{"formula": "SiTe2", "sg": "Ibam", "xc": "PET-MAD-S 1.6+D3(BJ) (machine-learned potential)", "volume [Å³ per atom]": 35}
{"formula": "h-BN", "sg": "P63/mmc, No. 194", "case": "(0001) in-plane biaxial strain of +2%, no out-of-plane cell relaxation", "xc": "GLLB-SC", "mean electron effective mass [electron masses]": 0.66}